DFT results

Formula  Symmetry  System  Method  Energy relative to the unstrained cell [meV/atom]  Uniaxial stress, positive in tension [GPa]
fluorite-type SrCl<sub>2</sub>  Fm-3m  -1.5% uniaxial strain along [111]  DFT-PBE  0.270  -0.374